Computed values

crystal & symmetry & system & functional & result \\
\hline
BaAgPO4 & I-4 & - & SevenNet-0 (machine-learned potential) & formation energy -2.16 eV/atom \\
Zr2Si & Pnma & biaxially strained by -1.2% in the (001) plane & mBEEF & density of states within about 0.4 eV of the Fermi level 0.957 states/eV per atom \\